First-principles data

DFT (r2SCAN) run on ZrWAl₆ in P4/mmm, tetragonal finished: B_0 = 131 GPa
DFT-PBEsol run on Pt₂Ga₃ in P-3m1, trigonal finished: B_0 = 153 GPa
DFT-PBE run on alpha-nickel sulphide finished: B_0 = 137 GPa; vs lab value: bulk modulus = 156 GPa (NiAs type, diamond-anvil powder XRD)
DFT-PBEsol run on AuPd2Sn in P-6m2 (remark: doubtful: it relaxed to a cell whose proportions differ from the given one's by over 8%) finished: B_0 = 133 GPa